Computed values

| compound | case | theory | remark | result |
|---|---|---|---|---|
| bare Ru(0001) slab | Ru atom (bonded to 5 C, and to 4 Ru of the surface) of intact adsorbed (benzene)(1,3-cyclohexadiene)ruthenium, 0.99 nm⁻² coverage | PBEsol ΔSCF on r2SCAN+rVV10 geometries | its lab check passed, but had no case like this; partly dissociated, with a bond stretched by over 18%; less sure for a transition metal in a compound | Ru 3d5/2 core-level binding energy relative to EF (calibrated against one experimental peak) 279.76 eV; ΔBE(Ru 3d5/2) vs. the substrate peak -0.23 eV |
| unpassivated germanium (100) in the p(2×2) tilted-dimer structure | Ru atom (bonded to 9 C, and to Ge of the surface) of intact adsorbed RuCp2, 0.78 nm⁻² coverage | PBEsol ΔSCF on r2SCAN+rVV10 geometries | its lab check passed, but had no case like this; partly dissociated, with a bond stretched by over 18%; its calibration, in a metal, may not carry over; less sure for a transition metal in a compound | EB(Ru 3d5/2) (adsorbate-free surface E_vac = 0, calibrated to one experimental line) 285.26 eV |
| bare Al(111) slab | Ru atom (in C5H5Ru; bonded to 5 C, and to 4 Al of the surface) of the adsorbed product of the step RuCp2 → Ru(C5H5)* + C5H5*, 0.91 nm⁻² coverage | r2SCAN ΔSCF on r2SCAN+rVV10 geometries | its lab check passed, but had no case like this; its calibration, in a metal, may not carry over; the product may have lower forms; less sure for a transition metal in a compound | Ru 3d5/2 core-level binding energy relative to EF (calibrated against one experimental peak) 279.39 eV |
| hydroxylated α-Al₂O₃ (0001) facet with bridge-bonded OH at a surface concentration of 15.3/nm² | Ru atom (in a molecule with no bond to the surface; bonded to 10 C) of intact adsorbed (benzene)(1,3-cyclohexadiene)ruthenium, 0.73 nm⁻² coverage | PBEsol ΔSCF on r2SCAN+rVV10 geometries | its lab check passed, but had no case like this; its calibration, in a metal, may not carry over; less sure for a transition metal in a compound | EB(Ru 3d5/2) (adsorbate-free surface E_vac = 0, calibrated to one experimental line) 284.40 eV |
| Si0.5Ge0.5(100), with OH on each dimer's Si and H on its Ge, on alternate sides of the row | Ru atom (bonded to 4 O) of intact adsorbed RuO4, coverage 0.82 per nm² | HSE06 ΔSCF on r2SCAN+rVV10 geometries | its lab check passed, but had no case like this; one random arrangement of the alloy; its calibration, in a metal, may not carry over; at best metastable, as a reacted form is lower; a bond of the surface opens; less sure, as electrons probably drifted into a level that the hole pulls down; functionals disagree widely; less sure for a transition metal in a compound | EB(Ru 3d5/2) (adsorbate-free surface E_vac = 0, calibrated to one experimental line) 289.12 eV |
| OH-terminated m-HfO₂(1̄11) (terminal OH: 2.3 nm⁻², bridging OH: 2.3 nm⁻²) | Ru atom (bonded to 8 C) of intact adsorbed RuCpEt(CO)2, 0.76 nm⁻² coverage | PBEsol ΔSCF on r2SCAN+rVV10 geometries | its lab check passed, but had no case like this; its calibration, in a metal, may not carry over; less sure for a transition metal in a compound | EB(Ru 3d5/2) (adsorbate-free surface E_vac = 0, calibrated to one experimental line) 287.01 eV |